First-principles data

RbPdAuCl4 (space group #2) / r²SCAN / D_calc: 4.12 g/cm3 / energy above the lowest-energy combination of other phases: 75 meV per atom / cohesive energy E_c: 2.91 eV per atom